- alpha-Si₃N₄, neutral point defect V_N (site 2 of 4), 28-atom cell, Si-rich: WC (remark: doubtful: it includes the strain energy of another functional's geometry) defect formation energy 3.55 eV
- AgAl (#6), point defect Si_Al (site 2 of 4), 1 in 16: r2SCAN meta-GGA energy of substitution 0.78 eV
- MnSe₂ (#205), (001) face, 8.7 Å film: DFT-LDA (remark: not the ground state) electron work function 4.93 eV
- rock-salt SnTe (Fm-3m): PET-OMat-S (machine-learned potential) formation energy from the elements -0.30 eV atom⁻¹; vs measured: formation enthalpy -61.1 kJ/mol (cubic)
- IrCoNiSi₆ (#44), neutral point defect Coᵢ, 36-atom cell: r2SCAN meta-GGA density of states within about 0.4 eV of the Fermi energy 0.226 states/eV per atom
- Na₂SeO₃ (#150), neutral point defect V_Na (site 2 of 3), 36-atom cell, from the pure elements: DFT (PBEsol) defect formation energy 4.07 eV
- La₃ScIn₂ (#164), (101̄0) face, 9.6 Å film: DFT (PBE) density of states within about 0.2 eV of the Fermi energy 1.161 states/eV per atom
- NaAlGe (#129), (100) face, 6.2 Å film: r2SCAN meta-GGA electron work function 3.74 eV